DFT results

We ran r²SCAN on InGa$_4$Al$_2$As$_7$ (#160) and found that its electron effective mass is 0.06 mₑ.
We ran rev-vdW-DF2 on β-PbO (#57) (under 4 GPa pressure) and found that its electron effective mass is 0.25 mₑ.